{"formula": "Ti2N2ClBr", "sg": "Pmm2", "case": "sheet, 3 layers", "xc": "LDA", "remark": "doubtful", "CBM depth below vacuum [eV]": 5.85}
{"formula": "(10-10)-oriented rhombohedral InGaS₃ surface", "sg": "R32, rhombohedral", "case": "t_film = 5.5 Å", "xc": "GGA-PBEsol", "CBM depth below vacuum [eV]": 4.43}
{"formula": "(11-20)-oriented rhombohedral GaAlSb₂ surface", "sg": "R3m, rhombohedral", "case": "t_film = 8.8 Å", "xc": "revPBE", "CBM depth below vacuum [eV]": 3.67}
{"formula": "(010)-oriented monoclinic In₂AlP₂As surface", "sg": "Cm, monoclinic", "case": "t_film = 10.3 Å", "xc": "SCAN", "CBM depth below vacuum [eV]": 4.10}
{"formula": "Si3N4", "case": "(0001) film, about 7 Å thick", "xc": "LDA", "CBM depth below vacuum [eV]": 4.23}
{"formula": "(100)-oriented monoclinic YNbO₄ surface", "sg": "P2₁, monoclinic", "case": "t_film = 5.1 Å", "xc": "vdW-DF-C09", "CBM depth below vacuum [eV]": 3.98}
{"formula": "(001)-oriented t-LaNbO₄ surface", "case": "t_film = 8.8 Å", "xc": "GGA-PBE", "CBM depth below vacuum [eV]": 3.01}
{"formula": "2H-ScCuO2", "sg": "P63/mmc", "case": "(11-20) surface, 8.1 Å film", "xc": "GGA-PBE", "CBM depth below vacuum [eV]": 2.08}
{"formula": "GeSi3", "sg": "R3m", "case": "(11-20) surface, 3.9 Å film, hydrogen-capped", "xc": "BLYP", "CBM depth below vacuum [eV]": 2.56}
{"formula": "(11-20)-oriented trigonal Ga₃PAsSb surface", "sg": "P3m1, trigonal", "case": "t_film = 6.2 Å", "xc": "GGA-PBE", "CBM depth below vacuum [eV]": 4.63}
{"formula": "rock-salt LiCl", "sg": "Fm-3m", "case": "(001) surface, 12.8 Å film", "xc": "LDA", "CBM depth below vacuum [eV]": 1.58}
{"formula": "(100)-oriented tetragonal Al₅P₄As surface", "sg": "I-4, tetragonal", "case": "t_film = 8.8 Å", "xc": "GGA-PBE", "CBM depth below vacuum [eV]": 4.62}